formula & case & theory & remark & result \\
\hline
amorphous In-Ga-Zn-O (In:Ga:Zn = 1:4:1) & Zn atom (bonded to 5 O; 3.78 Å from the defect) at interstitial H (charge -1; as a hydroxyl; nearest metals Ga at 2.5 Å, In at 2.7 Å, In at 2.8 Å, In at 3.2 Å and Ga at 3.2 Å) & DFT-r2SCAN & such values missed their lab check; a learned potential made the glass; metals trap two of the electrons, and in HSE06 such forms are almost never as stable as charge +1 & ⁶⁷Zn quadrupolar coupling constant C_Q -29.1 MHz; EFG tensor asymmetry 0.42 \\
amorphous InZnO_x (In/Zn = 1/2) & Zn atom (bonded to 4 O; 3.11 Å from the defect) at interstitial H (charge -1; as a hydroxyl; nearest metals Zn at 2.2 Å, Zn at 2.4 Å, Zn at 2.5 Å, Zn at 2.5 Å and Zn at 2.6 Å) & HSE06 on r2SCAN geometries & such values missed their lab check; a learned potential made the glass; it may ionize in a larger cell; metals trap two of the electrons, and in HSE06 such forms are almost never as stable as charge +1; includes a lasting rearrangement of the glass & ⁶⁷Zn quadrupolar coupling constant C_Q 41.1 MHz \\
amorphous In-Ga-Zn-O (In:Ga:Zn = 5:1:6) & Zn atom (bonded to 4 O; 2.93 Å from the defect) at interstitial H (charge -1; as a hydroxyl; nearest metals In at 2.6 Å, In at 2.6 Å, In at 2.6 Å, Ga at 2.7 Å and Zn at 2.9 Å) & LAK on r2SCAN geometries & such values missed their lab check; a learned potential made the glass; it may ionize in a larger cell; metals trap two of the electrons, and in HSE06 such forms are almost never as stable as charge +1; includes a lasting rearrangement of the glass & ⁶⁷Zn quadrupolar coupling constant C_Q 26.0 MHz \\
amorphous InZnO_x (In/Zn = 2/1) & Zn atom (bonded to 4 O; 2.60 Å from the defect) at two interstitial H from a split H2 (charge 0; as one H on metal and a hydroxyl; the metals nearest to either H are Zn at 1.6 Å, Zn at 1.7 Å, In at 2.6 Å, Zn at 2.6 Å and In at 2.6 Å) & DFT-r2SCAN & such values missed their lab check; a learned potential made the glass & ⁶⁷Zn quadrupolar coupling constant C_Q 28.9 MHz; EFG tensor asymmetry 0.39 \\
amorphous In-Ga-Zn oxide (In:Ga:Zn = 5:1:3) & Zn atom (neighbours O at 1.90, 1.94, 1.99 and 2.04 Å; nearest metal Zn at 3.08 Å; 2.09 Å from the defect) at an O vacancy (charge +2; the missing O was bonded to 3 In and 1 Zn; nearest metals Zn at 2.1 Å, In at 2.5 Å, In at 2.6 Å, In at 2.8 Å and Zn at 3.1 Å) & HSE06 on r2SCAN geometries & such values missed their lab check; a learned potential made the glass; includes a lasting rearrangement of the glass & ⁶⁷Zn quadrupolar coupling constant C_Q -21.7 MHz; EFG tensor asymmetry 0.31 \\
amorphous In-Ga-Zn-O (In:Ga:Zn = 1:2:1) & Zn atom (bonded to 5 O; 3.79 Å from the defect) at an O vacancy holding one H (charge -1; as H on metal; the missing O was bonded to 1 In and 2 Ga; nearest metals Ga at 1.9 Å, In at 2.0 Å, Ga at 2.5 Å, Zn at 2.7 Å and In at 3.1 Å) & DFT-r2SCAN & such values missed their lab check; a learned potential made the glass; metals trap two of the electrons, and in HSE06 such forms are almost never as stable as charge +1; includes a lasting rearrangement of the glass & ⁶⁷Zn quadrupolar coupling constant C_Q -11.9 MHz; EFG tensor asymmetry 0.80 \\
amorphous InZnO_x (In/Zn = 1/1) & Zn atom (neighbours O at 1.92, 1.96 and 1.97 Å; H at 1.73 Å; nearest metal Zn at 2.86 Å; 1.73 Å from the defect) at interstitial H (charge -1; as H on metal; nearest metals Zn at 1.7 Å, In at 1.9 Å, Zn at 2.9 Å, Zn at 3.3 Å and Zn at 3.4 Å) & LAK on r2SCAN geometries & such values missed their lab check; a learned potential made the glass; usually not the lowest form at this charge; includes a lasting rearrangement of the glass & ⁶⁷Zn quadrupolar coupling constant C_Q 14.1 MHz; EFG tensor asymmetry 0.84 \\
amorphous In-Ga-Zn oxide (In:Ga:Zn = 2:1:3) & Zn atom (bonded to 4 O; 3.64 Å from the defect) at interstitial H (charge -1; as a hydroxyl; nearest metals Zn at 2.4 Å, Ga at 2.4 Å, In at 2.6 Å, In at 2.8 Å and Zn at 3.0 Å) & LAK on r2SCAN geometries & such values missed their lab check; a learned potential made the glass; metals trap two of the electrons, and in HSE06 such forms are almost never as stable as charge +1; the sign means little, as η is near 1 & ⁶⁷Zn quadrupolar coupling constant C_Q -20.1 MHz \\
amorphous In-Ga-Zn-O (In:Ga:Zn = 3:1:1) & Zn atom (bonded to 4 O; 3.42 Å from the defect) at interstitial H (charge -1; as H on metal; nearest metals In at 1.9 Å, In at 2.2 Å, Ga at 2.8 Å, Zn at 2.9 Å and In at 2.9 Å) & LAK on r2SCAN geometries & such values missed their lab check; a learned potential made the glass; usually not the lowest form at this charge & ⁶⁷Zn quadrupolar coupling constant C_Q -17.7 MHz \\
amorphous In-Ga-Zn oxide (In:Ga:Zn = 1:1:2) & Zn atom (neighbours O at 1.89, 1.91, 1.98 and 2.38 Å; nearest metal Ga at 2.79 Å; 2.49 Å from the defect) at an O vacancy (charge +2; the missing O was bonded to 4 Zn; nearest metals Zn at 2.2 Å, Zn at 2.5 Å, Zn at 2.6 Å, Ga at 3.3 Å and Ga at 3.6 Å) & DFT-r2SCAN & such values missed their lab check; a learned potential made the glass & ⁶⁷Zn quadrupolar coupling constant C_Q 41.6 MHz; EFG tensor asymmetry 0.40 \\
amorphous InZnO_x (In/Zn = 1/3) & Zn atom (bonded to 4 O; 2.38 Å from the defect) at interstitial H (charge +1; as a hydroxyl; nearest metals Zn at 2.4 Å, Zn at 2.5 Å, Zn at 2.7 Å, In at 2.8 Å and Zn at 3.0 Å) & HSE06 on r2SCAN geometries & such values missed their lab check; a learned potential made the glass & ⁶⁷Zn quadrupolar coupling constant C_Q 12.0 MHz \\
amorphous In-Ga-Zn-O (In:Ga:Zn = 2:1:2) & Zn atom (bonded to 4 O; 3.55 Å from the defect) at an O vacancy holding two H (charge +2; as one H on metal and a hydroxyl; the missing O was bonded to 3 In and 1 Zn; nearest metals Zn at 1.9 Å, In at 2.1 Å, In at 2.2 Å, Ga at 3.7 Å and In at 3.8 Å) & DFT-r2SCAN & such values missed their lab check; a learned potential made the glass; the sign means little, as η is near 1 & ⁶⁷Zn quadrupolar coupling constant C_Q -18.8 MHz; EFG tensor asymmetry 0.99 \\
amorphous InZnO_x (In/Zn = 5/1) & Zn atom (bonded to 4 O; 3.07 Å from the defect) at an O vacancy (charge +2; the missing O was bonded to 2 In and 1 Zn; nearest metals Zn at 2.3 Å, In at 2.3 Å, In at 2.5 Å, Zn at 3.0 Å and Zn at 3.1 Å) & LAK on r2SCAN geometries & such values missed their lab check; a learned potential made the glass & ⁶⁷Zn quadrupolar coupling constant C_Q -18.9 MHz \\
amorphous In-Zn oxide (In:Zn = 1:5) & Zn atom (bonded to 4 O; 3.75 Å from the defect) at interstitial H (charge +1; as a hydroxyl; nearest metals Zn at 2.4 Å, Zn at 2.4 Å, Zn at 2.6 Å, Zn at 2.6 Å and In at 2.7 Å) & LAK on r2SCAN geometries & such values missed their lab check; a learned potential made the glass & ⁶⁷Zn quadrupolar coupling constant C_Q 10.1 MHz \\
amorphous In-Ga-Zn-O (In:Ga:Zn = 1:1:4) & Zn atom (bonded to 3 O; to 4 O without the defect; 1.73 Å from the defect) at an O vacancy (charge 0; the missing O was bonded to 1 In and 2 Zn; nearest metals Zn at 1.6 Å, Zn at 1.7 Å, In at 1.8 Å, Zn at 2.8 Å and In at 3.0 Å) & DFT-r2SCAN & such values missed their lab check; a learned potential made the glass; the sign means little, as η is near 1 & ⁶⁷Zn quadrupolar coupling constant C_Q 9.7 MHz; EFG tensor asymmetry 0.98 \\
amorphous GaZnO_x (Ga/Zn = 1/5) & Zn atom (neighbours O at 1.92, 2.00 and 2.09 Å; H at 1.67 Å; nearest metal Zn at 2.87 Å; 1.67 Å from the defect) at an O vacancy holding two H (charge +2; as one H on metal and a hydroxyl; the missing O was bonded to 4 Zn; nearest metals Zn at 1.9 Å, Zn at 1.9 Å, Zn at 2.3 Å, Zn at 2.9 Å and Zn at 3.1 Å) & HSE06 on r2SCAN geometries & such values missed their lab check; a learned potential made the glass & ⁶⁷Zn quadrupolar coupling constant C_Q 19.7 MHz; EFG tensor asymmetry 0.26 \\